Calculated properties

Calculations on Hf3 Si2 (P4/mbm) with N12 yield a density of states within about 0.2 eV of the Fermi level of 0.676 states/eV per atom. Calculations on Ag1 Ir8 (I4/mmm) with r2SCAN yield a density of states within about 0.2 eV of the Fermi level of 1.040 states/eV per atom.